r2SCAN predicts that the InSnBi(100) surface [I4mm, No. 107] (7.2 Å film) has a mean distance to the nearest neighbour of 3.095 Å, a distance between the film's outermost nuclei of 6.260 Å and a shortest distance between two atoms of 2.922 Å.

r2SCAN predicts that the (001) surface of CrNi4 [I4/m] (3.4 Å film) has a mean distance to the nearest neighbour of 2.382 Å, a distance between the film's outermost nuclei of 2.430 Å and a shortest distance between two atoms of 2.330 Å.

PBEsol gives the (10-10) surface of CoCuSn6 [R-3] (8.8 Å film) a mean distance to the nearest neighbour of 2.520 Å, a distance between the film's outermost nuclei of 8.329 Å and a shortest distance between two atoms of 2.405 Å.

r2SCAN predicts that the Au3In5Sn(100) surface [Imm2, No. 44] (9.2 Å film) has a mean distance to the nearest neighbour of 2.819 Å, a distance between the film's outermost nuclei of 7.346 Å and a shortest distance between two atoms of 2.760 Å.

PBEsol predicts that a (010)-cut slab of Pd6AuZn2 (about 11 Å thick ({001} on the underlying tetragonal axes), with Pt for the outermost Pd) has a mean distance to the nearest neighbour of 2.656 Å, a height between the outermost atoms of 9.154 Å and a distance from a replaced site to the nearest atom of the rest of the film of 2.626 Å.

HSE06 predicts that the FeSeS(010) surface [P21/c, No. 14] (5.5 Å film) has a mean distance to the nearest neighbour of 2.242 Å, a distance between the film's outermost nuclei of 4.309 Å and a shortest distance between two atoms of 2.213 Å.

r2SCAN gives the CaMg5Sn6(010) surface [C2/m, No. 12] (7.2 Å film) a mean distance to the nearest neighbour of 3.116 Å, a distance between the film's outermost nuclei of 4.935 Å and a shortest distance between two atoms of 3.086 Å.

r2SCAN gives the (10-10) surface of Ag3CuIn3 [P63/mmc] (14.4 Å film) a mean distance to the nearest neighbour of 2.718 Å, a distance between the film's outermost nuclei of 12.83 Å and a shortest distance between two atoms of 2.673 Å.

r2SCAN gives the Sc4RhAu2Ag(11-20) surface [R-3m, No. 166] (7.1 Å film) a mean distance to the nearest neighbour of 2.745 Å, a distance between the film's outermost nuclei of 4.861 Å and a shortest distance between two atoms of 2.626 Å.

r2SCAN gives the (11-20) surface of Cd5SSeTe3 [R3m] (8.9 Å film) a mean distance to the nearest neighbour of 2.653 Å, a distance between the film's outermost nuclei of 7.602 Å and a shortest distance between two atoms of 2.484 Å.

HSE06 predicts that the MgHgTe2(100) surface [Pmn21, No. 31] (4.6 Å film) has a mean distance to the nearest neighbour of 2.732 Å, a distance between the film's outermost nuclei of 2.865 Å and a shortest distance between two atoms of 2.721 Å.

r2SCAN predicts that the LaSeO3F(100) surface [P-1, No. 2] (9.2 Å film) has a mean distance to the nearest neighbour of 1.860 Å, a distance between the film's outermost nuclei of 8.749 Å and a shortest distance between two atoms of 1.668 Å.

r2SCAN gives the (0001) surface of Pt6Ga8Ge [R-3] (10.5 Å film) a mean distance to the nearest neighbour of 2.527 Å, a distance between the film's outermost nuclei of 8.811 Å and a shortest distance between two atoms of 2.506 Å.

HSE06 gives the Y2ScIn3Se6(010) surface [C2/m, No. 12] (18.0 Å film) a mean distance to the nearest neighbour of 2.871 Å, a distance between the film's outermost nuclei of 16.32 Å and a shortest distance between two atoms of 2.713 Å.

r2SCAN gives the ScZrIn(100) surface [I4mm, No. 107] (4.9 Å film) a mean distance to the nearest neighbour of 3.000 Å, a distance between the film's outermost nuclei of 3.504 Å and a shortest distance between two atoms of 2.809 Å.

r2SCAN predicts that the Nb5Au(100) surface [Cmmm, No. 65] (9.2 Å film) has a mean distance to the nearest neighbour of 2.776 Å, a distance between the film's outermost nuclei of 7.064 Å and a shortest distance between two atoms of 2.739 Å.

r2SCAN gives the WPt5(100) surface [Cmmm, No. 65] (5.8 Å film) a mean distance to the nearest neighbour of 2.666 Å, a distance between the film's outermost nuclei of 4.022 Å and a shortest distance between two atoms of 2.631 Å.

r2SCAN gives the Au3In4Sn2(100) surface [I-4m2, No. 119] (4.6 Å film) a mean distance to the nearest neighbour of 2.814 Å, a distance between the film's outermost nuclei of 3.515 Å and a shortest distance between two atoms of 2.782 Å.

HSE06 gives the (11-20) surface of In3GaPAs3 [P3m1] (6.3 Å film) a mean distance to the nearest neighbour of 2.523 Å, a distance between the film's outermost nuclei of 4.806 Å and a shortest distance between two atoms of 2.416 Å.

r2SCAN gives the VPd6Cu5(010) surface [Cmmm, No. 65] (11.7 Å film) a mean distance to the nearest neighbour of 2.568 Å, a distance between the film's outermost nuclei of 9.855 Å and a shortest distance between two atoms of 2.525 Å.

r2SCAN predicts that the CaLa4Te5(001) surface [I4/mmm, No. 139] (16.0 Å film) has a mean distance to the nearest neighbour of 3.187 Å, a distance between the film's outermost nuclei of 13.52 Å and a shortest distance between two atoms of 3.095 Å.

HSE06 predicts that the YNiF5(110) surface [C2/c, No. 15] (10.1 Å film) (remark: not the ground state) has a mean distance to the nearest neighbour of 2.019 Å, a distance between the film's outermost nuclei of 8.308 Å and a shortest distance between two atoms of 1.892 Å.

HSE06 gives the Li2MgZnN2(11-20) surface [R3m, No. 160] (6.9 Å film) a mean distance to the nearest neighbour of 1.996 Å, a distance between the film's outermost nuclei of 7.252 Å and a shortest distance between two atoms of 1.939 Å.

r2SCAN gives the (11-20) surface of MgZr3 [R-3m] (12.7 Å film) a mean distance to the nearest neighbour of 3.088 Å, a distance between the film's outermost nuclei of 10.99 Å and a shortest distance between two atoms of 3.026 Å.

r2SCAN gives NbWO5 [P4/nmm, No. 129] (remark: doubtful) a mean distance to the nearest neighbour of 1.808 Å, a lattice constant a of 7.039 Å, a lattice constant c of 4.001 Å and a mean distance from W to its 4 nearest neighbours of 1.805 Å.

r2SCAN gives the BaSc4Al5(101) surface [P4/mmm, No. 123] (13.6 Å film) a mean distance to the nearest neighbour of 2.931 Å, a distance between the film's outermost nuclei of 12.85 Å and a shortest distance between two atoms of 2.798 Å.

PBEsol predicts that a (110)-cut slab of Ti3WRu2 (about 9 Å thick, with Ir for the outermost Ru) has a mean distance to the nearest neighbour of 2.604 Å, a height between the outermost atoms of 6.615 Å and a distance from a replaced site to the nearest atom of the rest of the film of 2.527 Å.

r2SCAN gives the (001) surface of Ba2Cu4Zn5 [C2/m] (18.7 Å film) a mean distance to the nearest neighbour of 2.582 Å, a distance between the film's outermost nuclei of 17.97 Å and a shortest distance between two atoms of 2.309 Å.

PBEsol predicts that a (010)-cut slab of LaPTe (about 8 Å thick (on the ordered crystal's own axes), with Se for the outermost Te) has a mean distance to the nearest neighbour of 2.661 Å, a height between the outermost atoms of 6.525 Å and a distance from a replaced site to the nearest atom of the rest of the film of 2.871 Å.

r2SCAN predicts that the (010) surface of Hf3Ti2C2N3 [Imm2] (4.5 Å film) has a mean distance to the nearest neighbour of 2.151 Å, a distance between the film's outermost nuclei of 2.518 Å and a shortest distance between two atoms of 2.122 Å.

r2SCAN predicts that the HfTi3C2N2(110) surface [P4mm, No. 99] (10.9 Å film) has a mean distance to the nearest neighbour of 2.086 Å, a distance between the film's outermost nuclei of 9.025 Å and a shortest distance between two atoms of 1.975 Å.

r2SCAN gives the Sn5As4P(001) surface [I4/mmm, No. 139] (14.2 Å film) a mean distance to the nearest neighbour of 2.792 Å, a distance between the film's outermost nuclei of 11.29 Å and a shortest distance between two atoms of 2.745 Å.